First-principles data

Calculations on an O atom (neighbours Ga at 1.83 Å (which has 4 O), Zn at 1.90 Å (4 O), In at 2.17 Å (5 O)) in InGaZnO4 (amorphous) (defect-free, melt-quenched sample 4, broadened by 1 eV, energy scale aligned to the experimental peak of ZnO) with r2SCAN with a full core hole (remark: such values missed their lab check; a learned potential made the glass) yield an oxygen K-edge photoabsorption onset (defined by σ reaching 0.25 Mb) of 532.06 eV, a centroid energy of the O K-edge absorption spectrum between 528 and 548 eV of 538.19 eV, a 1st peak energy in O K-XANES (of 3 peaks) of 535.0 eV, a position of the 2nd of 3 oxygen K-edge absorption peaks of 537.3 eV and a photon energy at the 3rd of 3 O K-edge absorption maxima of 545.4 eV.